When Ti2PdCu3 (space group C2/c) is calculated with DFT-r2SCAN, the 3d orbital population per Ti atom (occupied states) is 3.0, the DOS-weighted average of E − EF over occupied Ti 3d states is -1.66 eV, the 4d orbital population per Pd atom (occupied states) is 9.3, the DOS-weighted average of E − EF over occupied Pd 4d states is -3.58 eV, the 3d orbital population per Cu atom (occupied states) is 9.7 and the DOS-weighted average of E − EF over occupied Cu 3d states is -3.09 eV.
When LaSc2MgAu4 (space group R-3m) is calculated with DFT-r2SCAN, the 5d orbital population per Au atom (occupied states) is 9.6 and the DOS-weighted average of E − EF over occupied Au 5d states is -5.12 eV.
When La2YAg2 (space group P4/mbm) is calculated with DFT-r2SCAN, the 5d orbital population per La atom (occupied states) is 2.4, the DOS-weighted average of E − EF over occupied La 5d states is -1.42 eV, the 4f orbital population per La atom (occupied states) is 0.1, the DOS-weighted average of E − EF over occupied La 4f states is -1.35 eV, the 4d orbital population per Y atom (occupied states) is 1.8 and the DOS-weighted average of E − EF over occupied Y 4d states is -0.98 eV.
We ran r2SCAN+U on CoFeAm2O6 (space group P2_1/c) and found that its 3d orbital population per Co atom (occupied states) is 7.1, its centroid of the occupied Co 3d PDOS (E_VBM = 0) is -3.97 eV, its 3d orbital population per Fe atom (occupied states) is 5.7, its centroid of the occupied Fe 3d PDOS (E_VBM = 0) is -7.04 eV, its 6d orbital population per Am atom (occupied states) is 1.2 and its centroid of the occupied Am 6d PDOS (E_VBM = 0) is -4.93 eV.
When SrPdSnSb (space group Cmcm) is calculated with r2SCAN+rVV10, the 5s orbital population per Sb atom (occupied states) is 1.7, the DOS-weighted average of E − EF over occupied Sb 5s states is -9.64 eV, the 5p orbital population per Sb atom (occupied states) is 3.8 and the DOS-weighted average of E − EF over occupied Sb 5p states is -3.09 eV.
We ran DFT-r2SCAN on Sr2Ca5Sn3N2 (space group Cmmm) and found that its 5s orbital population per Sn atom (occupied states) is 1.7, its DOS-weighted average of E − EF over occupied Sn 5s states is -7.13 eV, its 5p orbital population per Sn atom (occupied states) is 3.8, its DOS-weighted average of E − EF over occupied Sn 5p states is -1.81 eV, its 2p orbital population per N atom (occupied states) is 4.9 and its DOS-weighted average of E − EF over occupied N 2p states is -2.00 eV.
When HgAs2Cl6 (space group C2/c) is calculated with r2SCAN+rVV10, the 5d orbital population per Hg atom (occupied states) is 10, the DOS-weighted average of E − EF over occupied Hg 5d states is -6.91 eV, the 4s orbital population per As atom (occupied states) is 1.4, the DOS-weighted average of E − EF over occupied As 4s states is -10.44 eV, the 4p orbital population per As atom (occupied states) is 2.0 and the DOS-weighted average of E − EF over occupied As 4p states is -6.38 eV.
When Fe2NiB2 (space group P4/mbm) is calculated with DFT-r2SCAN, the 3d orbital population per Fe atom (occupied states) is 6.7, the DOS-weighted average of E − EF over occupied Fe 3d states is -3.08 eV, the 3d orbital population per Ni atom (occupied states) is 8.7, the DOS-weighted average of E − EF over occupied Ni 3d states is -2.66 eV, the 2p orbital population per B atom (occupied states) is 2.8 and the DOS-weighted average of E − EF over occupied B 2p states is -5.07 eV.
We ran DFT-r2SCAN on Y2PdSn2 (space group C2/m) and found that its 4d orbital population per Y atom (occupied states) is 2.0, its DOS-weighted average of E − EF over occupied Y 4d states is -2.08 eV, its 4d orbital population per Pd atom (occupied states) is 9.3, its DOS-weighted average of E − EF over occupied Pd 4d states is -3.40 eV, its 5s orbital population per Sn atom (occupied states) is 1.3 and its DOS-weighted average of E − EF over occupied Sn 5s states is -7.84 eV.
When Er5Tl3 (space group I4/mcm) is calculated with DFT-r2SCAN, the 5d orbital population per Er atom (occupied states) is 1.9, the DOS-weighted average of E − EF over occupied Er 5d states is -1.70 eV, the 6s orbital population per Tl atom (occupied states) is 1.3, the DOS-weighted average of E − EF over occupied Tl 6s states is -7.11 eV, the 6p orbital population per Tl atom (occupied states) is 2.6 and the DOS-weighted average of E − EF over occupied Tl 6p states is -1.80 eV.
When Mg2AgAu (space group Fm-3m) is calculated with DFT-r2SCAN, the 4d orbital population per Ag atom (occupied states) is 9.9, the DOS-weighted average of E − EF over occupied Ag 4d states is -5.44 eV, the 5d orbital population per Au atom (occupied states) is 9.8 and the DOS-weighted average of E − EF over occupied Au 5d states is -5.08 eV.
We ran DFT-r2SCAN on Sr3Ga4Ge4 (space group C2/m) and found that its 4s orbital population per Ga atom (occupied states) is 1.3, its DOS-weighted average of E − EF over occupied Ga 4s states is -6.39 eV, its 4p orbital population per Ga atom (occupied states) is 2.2, its DOS-weighted average of E − EF over occupied Ga 4p states is -3.49 eV, its 4s orbital population per Ge atom (occupied states) is 1.4 and its DOS-weighted average of E − EF over occupied Ge 4s states is -8.91 eV.